## Pd7SbTe2 (I4/mmm)
r2SCAN results
average Bader volume per Pd atom: 17.9 Å^3
average Bader volume per Sb atom: 17.9 Å^3
average Bader volume per Te atom: 21.1 Å^3